W2C in Pbcn | r2SCAN | bulk resistivity times mean free path along the axis where the product is largest: 14.6 ×10⁻¹⁶ Ω m²
CoF2 in Pa-3 | r2SCAN+U | average Bader charge of Co: 1.56 e | average Bader charge of F: -0.78 e
Ta2Nb3Ru3 in R3m | r2SCAN | average imaginary part of the interband relative permittivity (800–2500 nm): 44
Ca-Pd-Ag compound Ca5PdAg2 in Pbam, #55 | r2SCAN | Bader volume averaged over Ca sites: 17.2 Å3 | Bader volume averaged over Pd sites: 49.2 Å3 | Bader volume averaged over Ag sites: 48.0 Å3
Zr-Mn-Ir compound ZrMnIr2 in P4/mmm, #123 | r2SCAN | main component V_zz of the EFG tensor at Zr: -2.77 ×10²¹ V/m² | EFG asymmetry (Zr): 0.12 | absolute value of eQV_zz/h at the zirconium nucleus: 11.8 MHz | frequency of the uppermost Zr NQR line: 3.52 MHz | main component V_zz of the EFG tensor at Mn: -0.97 ×10²¹ V/m² | EFG asymmetry (Mn): 0.65
Ba2UPuO6 in I4/m | HSE06 | max abs(m) in Pu atomic spheres: 4.33 μB | max abs(m) in U atomic spheres: 0.92 μB
Ho-Al compound HoAl3 in R-3m, #166 | r2SCAN | C_abs/V of a small sphere in water (400–700 nm): 10 μm²/μm³ | C_abs/V of a small sphere in water (700–1350 nm): 4.0 μm²/μm³
indium aluminum phosphide (InAl3P4) in P-43m, #215 | r2SCAN shifted to the HSE06 gap | long-wavelength refractive index: 2.77 | high-frequency dielectric constant: 7.68 | 589 nm refractive index: 2.99 | direct optical absorption onset E_onset at 1 μm⁻¹: 2.61 eV | computed absorption threshold measured from the band-gap energy: 0.21 eV | direct optical absorption onset E_onset at 10 μm⁻¹: 3.75 eV
zinc telluride (ZnTe) in R-3m, #166 | r2SCAN+rVV10 shifted to the HSE06 gap | ordinary refractive index at 589 nm: 3.13 | refractive index n_c at 589 nm: 2.95 [observed: ZnTe (cubic, F-43m): refractive index = 2.7 (at 10600 nm); ZnTe (zincblende, F-43m): refractive index = 2.8 (at 1030 nm)]
iron phosphide (FeP3) in P-1, #2 | r2SCAN | bulk modulus B_0: 153 GPa
Ag-In compound Ag4In in Fdd2, #43 | r2SCAN | main component V_zz of the EFG tensor at In: -2.34 ×10²¹ V/m² | EFG asymmetry (In): 0.49 | absolute value of eQV_zz/h at the indium nucleus: 43.7 MHz | frequency of the uppermost In NQR line: 7.13 MHz
palladium tin arsenide (Pd6Sn2As) in P-62m, #189 | r2SCAN | main component V_zz of the EFG tensor at Sn: 12.5 ×10²¹ V/m² | EFG asymmetry (Sn): 0.00 | main component V_zz of the EFG tensor at As: -1.12 ×10²¹ V/m² | EFG asymmetry (As): 0.00 | absolute value of eQV_zz/h at the arsenic nucleus: 8.39 MHz | frequency of the uppermost As NQR line: 4.20 MHz
francium gadolinium zinc selenide (FrGdZnSe3) in Cmcm, #63 | r2SCAN+rVV10 | Gd 5d PDOS per atom integrated over occupied states: 1.9 | Gd 4f PDOS per atom integrated over occupied states: 7.1 | band center ε_4f − E_VBM of occupied Gd states: -4.32 eV | Zn 3d PDOS per atom integrated over occupied states: 10 | band center ε_3d − E_VBM of occupied Zn states: -6.33 eV | Se 4p PDOS per atom integrated over occupied states: 4.9
Rb2SrI2Cl2 in I4/mmm | r2SCAN+rVV10 | computed energy gap: 4.5 eV
Ag1 Ni2 O6 Te1 in P1, #1 | r2SCAN+U | electron band mass: 2.10 m0
Zr-Co-Pt compound Zr2Co3Pt in R-3m, #166 | r2SCAN | volume per atom: 15 Å^3/atom